{"compound": "wurtzite Al0.83Sc0.17N with Ga on 50% of the cation sites", "system": "stress-free, one quasi-random Ga24Al16Sc8N48 cell, single domain", "method": "r2SCAN+rVV10", "clamped-ion piezoelectric coefficient e33 [C/m²]": -0.75, "internal-strain contribution to the piezoelectric constant e33 [C/m²]": 2.17, "elastic constant C33 without internal-strain relaxation [GPa]": 415}
{"compound": "amorphous Al2O3 with 7.2 OH per nm²", "system": "reaction [C6H4N3]* + Mo(CO)6 → [C6H4N3]Mo(CO)5* + CO at a full inhibitor layer of benzotriazole (bound by benzotriazole + OH* → C6H4N3* + H2O; 3.6 per nm²), less one molecule per cell,, 1.11 nm² cell", "method": "HSE06-D3(BJ)//r2SCAN+rVV10", "remark": "not checked against measurements; one patch of a glass that a learned potential made; the slab has a lower form", "ΔE, separated reactants → adsorbed products [eV]": -0.20, "overall reaction energy, separated reactants to separated products [eV]": 0.00}
{"compound": "wurtzite-type AlN with magnesium substituted on 16.7% and zirconium on 16.7% of the cation sites", "system": "(0001) film at -3% biaxial strain, one quasi-random Al32Mg8Zr8N48 cell", "method": "LDA", "remark": "not checked against measurements", "static dielectric constant perpendicular to c at fixed strain": 9.84, "static dielectric constant parallel to c at constant strain, ε∥^S": 12.26}
{"compound": "Cu2O(100) with bridging OH at an areal density of 5.6/nm², standing in for copper's native oxide", "system": "reaction MoF6 → MoF5* + F*, 1.43 nm² cell, gas at 10 Pa", "method": "transition-state theory on HSE06-D3(BJ)//r2SCAN+rVV10", "remark": "r2SCAN+rVV10 missed its lab check on sticking probabilities; a spin crossing wasn't calculated; a structure isn't fully relaxed; an electron probably moves on adsorption; its electronic state is in doubt; the adsorbed molecule is an ion; with estimated vibrations", "log10(k/s⁻¹) from the adsorbed state at 250 °C": 2.7}
{"compound": "amorphous InGaZnO4 (cooled at 270 K/ps)", "system": "Ga atom (bonded to 4 O at 1.84 to 1.85 Å) (the lower in coupling of 2 such), defect-free, quenched sample 6", "method": "LAK on r2SCAN geometries", "remark": "such values missed their lab check; a learned potential made the glass", "⁷¹Ga quadrupole coupling constant (C_Q) [MHz]": 10.5}
{"compound": "amorphous oxide with a metal composition of In:Ga:Zn = 2:1:3", "system": "In atom (neighbours O at 2.03, 2.16, 2.18 and 2.27 Å; nearest metal Zn at 2.80 Å; 1.98 Å from the defect) with the most spin in its sphere at an O vacancy (charge +1; the missing O was bonded to 1 In and 2 Zn; nearest metals Zn at 1.5 Å, In at 2.0 Å, Zn at 2.6 Å, Zn at 3.3 Å and Zn at 3.4 Å)", "method": "HSE06 on r2SCAN geometries", "remark": "not checked against measurements; a learned potential made the glass; it may ionize in a larger cell; this method's Ga and In couplings were 30 to 70% too small in two measured radicals; the isotropic part lacks core polarization; this form is never the stable one in HSE06", "¹¹⁵In isotropic hyperfine coupling constant [MHz]": 2306, "principal ¹¹⁵In hyperfine coupling constant of least magnitude [MHz]": 2242, "¹¹⁵In hyperfine interaction along the principal axis of second-strongest coupling [MHz]": 2247, "¹¹⁵In HFCC (largest-magnitude principal component) [MHz]": 2428}
{"compound": "zinc blende AlN with Sc on 20.8% of the cation sites", "system": "stress-free, one quasi-random Al38Sc10N48 cell", "method": "r2SCAN+rVV10", "remark": "not checked against measurements", "energy difference from the wurtzite phase, E − E_wurtzite [meV per formula unit]": 89.2}
{"compound": "hydroxylated monoclinic ZrO2(-111) with 4.5 bridging OH nm⁻²", "system": "reaction OH* + EtOH → OEt* + H2O (EtOH = ethanol), 1.33 nm² cell", "method": "r2SCAN+rVV10", "newly formed Zr-O bond length in the product [Å]": 2.00}
{"compound": "Ti–ring bond cleavage on Al-terminated Al3Ti(110) (Ti(cyclo[CCHCHCHCH])Cl3* → TiCl3* + cyclo[CCHCHCHCH]*)", "method": "RPBE//rev-vdW-DF2", "activation energy from the adsorbed reactant [eV]": 0.57}
{"compound": "Ga5Pd13", "space_group": "C2/m", "system": "r2SCAN structure, axes b < c < a", "method": "r2SCAN + Boltzmann transport with a constant relaxation time", "remark": "this method missed its lab check on Hall coefficients for a constant mean free path", "ordinary ⟨RH⟩ (295 K, B → 0, orientation average) [×10⁻¹⁰ m³/C]": -1.90}
{"compound": "clean NiAl(110) surface after uptake of 13.0 H atoms/nm²", "system": "0.92 nm² cell", "method": "r2SCAN+rVV10", "mean Bader charge (added H bonded to 1 Al and 1 Ni) [e]": -0.55, "mean H-Ni bond length (added H bonded to 1 Al and 1 Ni) [Å]": 1.573, "mean H-Al bond length (added H bonded to 1 Al and 1 Ni) [Å]": 1.784}
{"compound": "Mo(110) with half a monolayer of O adsorbed at three-fold hollows in a (2×1) pattern", "system": "C atom (bonded to 3 H and C) of intact adsorbed BuNH2, coverage 0.89 per nm²", "method": "r2SCAN ΔSCF on r2SCAN+rVV10 geometries", "remark": "not checked against measurements; the hole is probably overscreened in this small cell", "core-level C 1s binding-energy shift (relative to C bonded to 3 H and C in gaseous BuNH2, after adding the adsorbate-free surface's work function) [eV]": -0.71, "final-state (screening) part of the C 1s shift (relative to C bonded to 3 H and C in gaseous BuNH2, after adding the adsorbate-free surface's work function) [eV]": -1.65}
{"compound": "amorphous Si3N4, surface groups: 4.3 NH2/nm² + 4.3 NH/nm²", "system": "reaction N-H* + MoO2Cl2 → N-MoO2Cl* + HCl at a full inhibitor layer of butyltrihydroxysilane (bound by Si(nBu)(OH)3 + NH2* → SiC4H11O3* + NH3; 3.4 per nm²), 1.16 nm² cell", "method": "r2SCAN+rVV10", "remark": "not checked against measurements; its edge-sharing tetrahedra may be unusually reactive; one patch of a glass that a learned potential made; other bonds change too; the separated products may be too high; the slab has a lower form", "overall reaction energy, separated reactants to separated products [eV]": 1.50}
{"compound": "amorphous SiO2 with 4.1 OH per nm²", "system": "tetrakis(dimethylamido)hafnium adsorbed on a full inhibitor layer of butyltrihydroxysilane (bound by Si(nBu)(OH)3 + H* → SiC4H11O2* + H2O; 2.8 per nm²), less one molecule per cell,, 1.45 nm² cell", "method": "transition-state theory on ωB97M-V//r2SCAN+rVV10", "remark": "not checked against measurements; a better pose may have been missed; one patch of a glass that a learned potential made; the slab has a lower form; with estimated vibrations", "activation energy of non-dissociative desorption at 250 °C (Arrhenius) [eV]": 1.14, "common logarithm of k_des in s⁻¹ for the molecularly adsorbed species leaving intact at 150 °C": 8.6, "common logarithm of k_des in s⁻¹ for the molecularly adsorbed species leaving intact at 250 °C": 11.3, "common logarithm of k_des in s⁻¹ for the molecularly adsorbed species leaving intact at 350 °C": 13.0}
{"compound": "reaction Ni(Me-amd)2* → Ni(CH3NC(CH2)NCH3)(Me-amd)* + H* on Si-terminated NiSi2(111)", "system": "Me-amd: N,N'-dimethylacetamidinate", "method": "harmonic transition-state theory on optB88-vdW//rev-vdW-DF2", "remark": "the same calculation in rev-vdW-DF2 missed its lab check on barriers", "decadic logarithm of the forward rate coefficient in s⁻¹ at 200 °C": 2.7, "decadic logarithm of the forward rate coefficient in s⁻¹ at 300 °C": 4.3, "decadic logarithm of the forward rate coefficient in s⁻¹ at 400 °C": 5.5, "base-10 logarithm of the per-site reverse rate constant in s⁻¹ at 300 °C and unit coverages": 5.3, "log10 of the reaction probability per incident gas molecule at 300 °C": 0.0}
{"compound": "In3AlAs4", "space_group": "P-43m", "system": "P on In's site, an ordered alloy", "method": "G₀W₀@r2SCAN + r2SCAN+rVV10 relaxation energies", "remark": "spin-orbit coupling matters here, and is left out; not converged with the cell's size; not checked against measurements", "(2+/+) thermodynamic transition level above the valence band edge [eV]": 0.72, "(+/0) thermodynamic transition level above the valence band edge [eV]": 0.93}